Simulation summary

According to transition-state theory on HSE06-D3(BJ)//r2SCAN+rVV10 with a ωB97M-V cluster correction, the etch step (*Si)SiH2(OH) + H2O(g) → *SiH + SiH2(OH)2(g) (H2O breaking the last Si-Si back bond) on slab of Si(111) whose top-layer atoms are each capped with one H (1.15 nm² surface cell) (remark: r2SCAN+rVV10 missed its lab check on barriers) has a decadic logarithm of the barrier-crossing frequency per vacant site in s⁻¹ from the gas at 1 Torr and 25 °C of -16.3, a decadic logarithm of the barrier-crossing frequency per vacant site in s⁻¹ from the gas at 1 Torr and 250 °C of -8.3, a decadic logarithm of the barrier-crossing frequency per vacant site in s⁻¹ from the gas at 1 Torr and 600 °C of -4.0, a log10(k/s⁻¹) for barrier crossing from the adsorbed state at 25 °C of -11.8, a log10(k/s⁻¹) for barrier crossing from the adsorbed state at 250 °C of -1.9 and a log10(k/s⁻¹) for barrier crossing from the adsorbed state at 600 °C of 3.3.
At the transition-state theory on HSE06-D3(BJ)//r2SCAN+rVV10 level, the etch step CH3F(g) → CH3 (on 1 O) + F (on 2 Hf) (CH3F breaking its C-F bond) on uncovered monoclinic HfO2 (001) (1.06 nm² surface cell) (remark: not checked against measurements; the surface is metastable, as it has a lower form) shows a common logarithm of the reaction frequency per free site in s⁻¹ at 250 °C, gas supplied at 1 Torr of -4.6, a common logarithm of the reaction frequency per free site in s⁻¹ at 600 °C, gas supplied at 1 Torr of -1.9, a log10(k/s⁻¹) from the adsorbed state at 25 °C of -10.6, a log10(k/s⁻¹) from the adsorbed state at 250 °C of -0.7 and a log10(k/s⁻¹) from the adsorbed state at 600 °C of 4.6.
According to transition-state theory on HSE06-D3(BJ)//r2SCAN+rVV10 with a ωB97M-V cluster correction, the etch step (*O)3SiCl + HCl(g) → (*O)2SiCl2 + *OH (HCl breaking the Si-O back bond) on hydroxylated (101) face of α-cristobalite (SiO2) bearing 4.9 Q³ silanols per nm² (1.63 nm² surface cell) (remark: r2SCAN+rVV10 missed its lab check on barriers) has a decadic logarithm of the barrier-crossing frequency per vacant site in s⁻¹ from the gas at 1 Torr and 25 °C of -23.7, a decadic logarithm of the barrier-crossing frequency per vacant site in s⁻¹ from the gas at 1 Torr and 250 °C of -12.7, a decadic logarithm of the barrier-crossing frequency per vacant site in s⁻¹ from the gas at 1 Torr and 600 °C of -6.7, a log10(k/s⁻¹) for barrier crossing from the adsorbed state at 25 °C of -19.1, a log10(k/s⁻¹) for barrier crossing from the adsorbed state at 250 °C of -5.8 and a log10(k/s⁻¹) for barrier crossing from the adsorbed state at 600 °C of 1.2.
At the transition-state theory on rev-vdW-DF2//r2SCAN+rVV10 level, the etch step HCl(g) → Cl (on 1 Ti) + H (on 1 O) (HCl splitting its H-Cl bond, starting over Ti and O) on hydroxylated anatase TiO2(001) with 4.7 terminal OH/nm² (1.28 nm² surface cell) (remark: not checked against measurements) shows a common logarithm of the reaction frequency per free site in s⁻¹ at 25 °C, gas supplied at 1 Torr of 3.3, a common logarithm of the reaction frequency per free site in s⁻¹ at 250 °C, gas supplied at 1 Torr of 3.1, a common logarithm of the reaction frequency per free site in s⁻¹ at 600 °C, gas supplied at 1 Torr of 3.2, a log10(k/s⁻¹) from the adsorbed state at 25 °C of 9.2 and a log10(k/s⁻¹) from the adsorbed state at 250 °C of 10.4.